Calculated properties

[mBEEF] MgZrPd in P31m, No. 157: density of electronic states g(E) within roughly 0.4 eV on either side of the Fermi level = 0.809 states/eV per atom